Computed values

- β-Ti3Au (No. 223), Ti-site Zn, on 1 of 24 sublattice sites: r2SCAN energy of substitution 0.8 eV
- SO3 (P21/c), Br substituting for O (site 1 of 3), 1 in 24: SevenNet-l3i5+D3(BJ) (machine-learned potential) energy of substitution 1.9 eV
- ZnAl (P4/mmm), Cu substituting for Zn, 1 in 16: HSE06 (remark: doubtful) energy of substitution -0.4 eV
- chalcopyrite cadmium germanium diarsenide, Cd-site Fe, on 1 of 8 sublattice sites: PBEsol (remark: doubtful) energy of substitution 1.2 eV
- Cr7 Se8 (No. 12), Se-site Br (site 1 of 3), on 1 of 16 sublattice sites: r2SCAN (remark: doubtful: it includes the strain energy of another functional's geometry) energy of substitution 0.8 eV
- As5 Ga2 In4 P1 (No. 5), In-site Ti (next to 3 As and 1 P), on 1 of 12 sublattice sites: MS-B86bl (remark: doubtful: it includes the strain energy of another functional's geometry) energy of substitution 0.0 eV
- La1 Mg1 N1 O1 (No. 29), Mg-site Ga, on 1 of 8 sublattice sites: GAM (remark: doubtful: it includes the strain energy of another functional's geometry) energy of substitution 1.7 eV
- HP3-silicon(IV) sulfide, Si-site Ni, on 1 of 8 sublattice sites: BLYP (remark: doubtful: it includes the strain energy of another functional's geometry) energy of substitution 2.6 eV
- ordered Ga0.75Al0.25P0.25Sb0.75 (No. 38), Sb-site Se (next to 4 Ga), on 1 of 12 sublattice sites: SevenNet-l3i5 (machine-learned potential) energy of substitution -0.5 eV
- palmierite-type strontium orthovanadate, vanadium-site Ce, on 1 of 4 sublattice sites: r2SCAN energy of substitution 3.5 eV
- 4H-stannic sulfide, S-site I (site 2 of 2), on 1 of 16 sublattice sites: LDA (remark: doubtful: it includes the strain energy of another functional's geometry) energy of substitution 0.1 eV
- PtCuTe4 (P2/m), Ag substituting for Cu, 1 in 8: PBEsol energy of substitution 0.1 eV
- In3GaP2As2 (R3m), Sb substituting for As (site 3 of 4), 1 in 12: mBEEF (remark: doubtful: it includes the strain energy of another functional's geometry) energy of substitution 0.7 eV
- Co1 Ni1 Ti1 Zn1 (No. 216), Co-site Pt, on 1 of 8 sublattice sites: LDA (remark: doubtful: it includes the strain energy of another functional's geometry) energy of substitution -0.6 eV
- Cu3Au-type Ni3In, In-site Mn, on 1 of 8 sublattice sites: PBEsol energy of substitution 0.1 eV
- zirconium monotelluride (ZrTe) (No. 187), Zr-site Ag, on 1 of 18 sublattice sites: PET-OMAD-S (machine-learned potential) energy of substitution 2.3 eV